| compound | functional | remark | result |
|---|---|---|---|
| a-Ta₁₉.₃Bi₇.₇W₂.₁Zr₁.₅O₆₉.₃ | r2SCAN with HSE06's shift | a learned potential made the glass | theoretical Tauc bandgap Eg 4.14 eV; optical constant n at 633 nm 2.169 |
| a-Ga₁₀.₅Si₁₀.₅W₇Zn₇O₆₄.₉ | r2SCAN+rVV10 | a learned potential made the glass | mass density (ρ) 4.344 g/cm^3; Young's modulus E 54.2 GPa; average cation coordination number 4.29; average bond length 1.807 angstrom; energy of formation ΔEf -2.28 eV per atom |
| a-Si–B–O–N (31 at.% Si, 7.7 at.% B, 36.8 at.% O and 24.5 at.% N) | r2SCAN | a learned potential made the glass | low-frequency dielectric constant 5.33 |
| a-AsSbPTe (atomic ratio As:Sb:P:Te = 10:45:15:30) | r2SCAN+rVV10 | a learned potential made the glass | mass density (ρ) 5.648 g/cm^3; Young's modulus E 27.7 GPa; average coordination number Z 2.83; average bond length 2.753 angstrom; energy of formation ΔEf 0.0770 eV per atom |